First-principles data

Formula; Space group; Method; Energy relative to the P3m1 structure [meV/atom]
rock-salt SiC; Fm-3m, #225; PET-MAD-S 1.6 (machine-learned potential); 794.4